Calculations on Nd-doped wurtzite GaN with Nd on 4.17% of cation sites (fully relaxed Ga46Nd2N48 supercell, one special quasi-random structure) with r2SCAN meta-GGA (remark: the same calculation in r2SCAN+rVV10 missed its lab check) yield an ε∞,⊥ of 5.57 and an electronic dielectric constant along [0001] of 5.71.

With ωB97M-V//ωB97X-D3(BJ), we obtain for the gas-phase dissociation CH2FCH=CH2⁺ → CH2FCCH2 + H⁺ (parent molecule: 3-fluoropropene) (remark: not checked against measurements) a ΔE_diss(0 K) of 8.30 eV.

With a collision-limit estimate on CCSD(T)//PBE0-D3(BJ), we obtain for the gas-phase reaction PMe3 → PMe2 + Me (remark: not checked against measurements) a log10 of an upper bound on the high-pressure rate constant in s⁻¹ at 200 °C of -14.6, a log10 of an upper bound on the high-pressure rate constant in s⁻¹ at 300 °C of -8.8 and a log10 of an upper bound on the high-pressure rate constant in s⁻¹ at 400 °C of -4.7.

Calculations on the gas-phase reaction AlH2(CH2CHCH2) → AlH + CH3CHCH2 with transition-state theory on ωB97M(2)//PBE0-D3(BJ) with Lindemann falloff (remark: the same calculation in ωB97M-V missed its lab check on main-group rates) yield a log₁₀ of the unimolecular rate constant k_uni (s⁻¹) at 300 °C in 100 Pa of N2 of 1.0.